Calculated properties

AgCu₃ (Imma); r²SCAN; ε2^inter(0.5 eV): 19; ε2^inter(0.75 eV): 4.1; ε2^inter(1 eV): 1.6; ε2^inter(1.25 eV): 0.82; ε2^inter(1.5 eV): 0.50; ε2^inter(2 eV): 5.8
Mn₄ScSi₂ (P4₂/mnm); r²SCAN; principal component of the electric field gradient at the scandium site: -1.00 ×10²¹ V/m²; asymmetry parameter of the electric field gradient at Sc: 0.22; magnitude of e²qQ/h at the Sc site: 5.31 MHz; maximum scandium nuclear quadrupole resonance (NQR) frequency: 1.13 MHz; principal component of the electric field gradient at the manganese site: -2.74 ×10²¹ V/m²; asymmetry parameter of the electric field gradient at Mn: 0.62
OsRuCsO₆ (Imma); r²SCAN; magnetic moment: 0.00 μB per atom
CaMn3V4O12 (C2/m); r²SCAN+U; principal component of the electric field gradient at the calcium site: -0.54 ×10²¹ V/m²; asymmetry parameter of the electric field gradient at Ca: 0.58; magnitude of e²qQ/h at the Ca site: 0.533 MHz; maximum calcium nuclear quadrupole resonance (NQR) frequency: 0.110 MHz
V₂MgO₄ (P1̄); r²SCAN+U; elastic stiffness C44: 72.9 GPa; elastic stiffness C55: 68.1 GPa; elastic stiffness C66: 103 GPa; elastic stiffness C14: 2.6 GPa; elastic stiffness C15: -5.7 GPa; elastic stiffness C16: 8.4 GPa
Re₆Ba₄O₁₉ (I23); r²SCAN; mean atomic volume: 14.3 A^3/atom
ordered Mg₀.₄Zn₀.₆ (Cmce); r²SCAN; shear modulus: 39.0 GPa; E: 97.1 GPa; Poisson ratio (ν): 0.25; crystal density: 4.64 g cm⁻³; bulk modulus B: 63.4 GPa; universal anisotropy index A^U: 0.49
BaSr3As3 (P213); r²SCAN+rVV10; mean atomic volume: 31.1 A^3/atom
Pa3PuO8 (Pm-3m); r²SCAN+U; λ_dip (reflectance): 510 nm; R at the reflectance dip: 10 %
GaPdSc₂ (P4/mmm); r²SCAN; minimum scandium–palladium bond distance d_min: 2.85 Å; minimum scandium–gallium bond distance d_min: 2.90 Å
SrNi4In (F-43m); r²SCAN; formation energy from the elements: -0.02 eV/atom
OsAg₃Na₂O₆ (C2/m); r²SCAN; magnetic moment: 0.00 μB per atom